Q: What does r2SCAN+rVV10 give for BiAsO3 (P-1)?
A: The theoretical energy band gap is 2.79 eV.

Q: What does r2SCANh give for rhombohedral TiGe23N32 (R-3m)?
A: The theoretical energy band gap is 2.91 eV.

Q: What does r²SCAN give for LuCuSe2 (P3m1)?
A: The atomic volume is 22.3 Å3/atom.

Task: estimate the r²SCAN result for tetragonal K3Nb2O6F (I4/mmm).
Answer: atomic volume 14.5 Å3/atom

Task: estimate the r2SCAN+rVV10 result for monoclinic RbY5Te14 (P2_1/m).
Answer: atomic volume 32.4 Å3/atom

Task: estimate the r²SCAN result for Mo36B36H (I-4m2) (no spin).
Answer: density 8.58 g/cm^3, cohesive energy per atom 6.36 eV per atom and DOS at the Fermi level 0.31 per eV per atom

Task: estimate the r²SCAN result for the (111) surface of Sr6ZrO8 (Fm-3m).
Answer: surface energy per unit area 1.23 J m-2

Q: What does r2SCAN+rVV10 give for Ca2Y3O2N2H (I4/mmm)?
A: The density is 4.75 g/cm^3, the cohesive energy per atom is 5.63 eV per atom and the DOS at the Fermi level is 0.274 per eV per atom.

Task: estimate the r2SCAN+rVV10 result for rhombohedral NaSr2Zr4Zn12 (R3m).
Answer: incompressibility 45 GPa

Q: What does rev-vdW-DF2 give for Cu2TeBr (R3m)?
A: The net magnetic moment μ is 0.00 Bohr magnetons per atom.

Q: What does r²SCAN give for orthorhombic Ta3Co2Ir9Zn4 (Cmmm)?
A: The atomic volume is 14.2 Å3/atom.

Task: estimate the derived from HSE06, and from the study of doping limits (r2SCAN, against HSE06's band edges) result for triclinic ordered LiAgZnGe0.5Si0.5O4 (P1).
Answer: energy difference between the n-type and p-type doping limits 1.00 eV

Task: estimate the r²SCAN result for Ta2S3 (P21/m).
Answer: density 8.53 g/cm^3, energy above the convex hull of competing phases 64 meV atom⁻¹, cohesive energy per atom 6.11 eV per atom and DOS at the Fermi level 0.45 per eV per atom

Q: What does r2SCANh give for monoclinic In15IrSi8O40 (P2)?
A: The E_f is -2.20 eV per atom.

Q: What does vdW-DF3-opt2 give for rhombohedral Tl2Ge2S3 (R-3m)?
A: The density is 6.44 g/cm^3 and the energy above the convex hull of competing phases is 62 meV atom⁻¹.

Task: estimate the r²SCAN result for tetragonal GaIr2O6 (P4_2/mnm) (without spin polarization).
Answer: E_f -1.23 eV per atom

Task: estimate the r2SCAN+rVV10 result for rhombohedral Li2Pd2In (R-3m).
Answer: density 7.35 g/cm^3, energy above the convex hull of competing phases 40 meV atom⁻¹, cohesive energy per atom 3.44 eV per atom and DOS at the Fermi level 0.35 per eV per atom

Task: estimate the r²SCAN result for tetragonal Mn3FeAl4 (P4/mmm).
Answer: lowest formation energy of an AB + BA antisite defect pair -0.24 eV

Q: What does r2SCAN+rVV10 give for the (0001) surface plane of WC-type hafnium monosulfide?
A: The surface energy per unit area is 2.05 J m-2.

Q: What does HSE06 give for trigonal ordered Mg0.125Zn0.875O (P3m1) (remark: or more)?
A: The smallest HSE06 direct gap between the first and second conduction bands near the band edge is 3 eV.

Task: estimate the r2SCAN+rVV10 result for monoclinic Mn3Pd2 (P2/m).
Answer: E_f -0.41 eV per atom

Task: estimate the r2SCAN+U result for the (001) surface of TiO(SO4) (P4/n).
Answer: surface energy per unit area 0.41 J m-2

Task: estimate the r²SCAN result for ScZr2TaSnC3 (P63mc).
Answer: atomic volume 14.8 Å3/atom

Task: estimate the r2SCAN+rVV10 result for the (120) surface plane of orthorhombic Cs3CaH5 (Immm).
Answer: surface energy per unit area 0.30 J m-2